Within MACE-MPA-0+D3(BJ) (machine-learned potential), Hg₃Zn₅O₈ (space group Pm) is found to have a heat of formation of -1.1 eV/atom. B2NSb (space group Amm2) was studied in r²SCAN+D3(BJ) (remark: doubtful: it includes the strain energy of another functional's geometry), where its heat of formation equals 0.6 eV/atom. Within r2SCAN meta-GGA, PtNi3Ge2Si2 (space group P4mm) (remark: doubtful: it includes the strain energy of another functional's geometry) is found to have a heat of formation of -0.3 eV/atom. Within DFT (PBEsol), GeSi2N4 (space group Pm) (remark: doubtful: it includes the strain energy of another functional's geometry) is found to have a heat of formation of -0.8 eV/atom. Experiment gives GaS (P63/mmc) a formation enthalpy of -194.1 kJ/mol, or -1.006 eV/atom (298 K). gallium(II) sulfide (GaS) (space group R-3m) was studied in vdW-DF-cx, where its heat of formation equals -0.7 eV/atom. Within PET-MAD-S 1.6 (machine-learned potential), SrCaF₄ (space group P4/mmm) is found to have a heat of formation of -4.3 eV/atom. Within DFT (PBE), CdHgZn2Te4 (space group Cm) is found to have a heat of formation of -0.4 eV/atom. ZrWB₄ (space group P-6m2) was studied in optB86b-vdW (remark: doubtful: it includes the strain energy of another functional's geometry), where its heat of formation equals -0.5 eV/atom. TaZr₂N₃ (space group I4/mmm) was studied in r2SCAN meta-GGA, where its heat of formation equals -1.6 eV/atom. LiCuSi₂ (space group Cmcm) was studied in DFT (PBE), where its heat of formation equals -0.1 eV/atom. Within PET-MAD-S 1.6 (machine-learned potential), RbTlTe (space group Pnma) is found to have a heat of formation of -0.8 eV/atom. CuAlCr2Te6 (space group R3) was studied in DFT (PBEsol), where its heat of formation equals -0.1 eV/atom.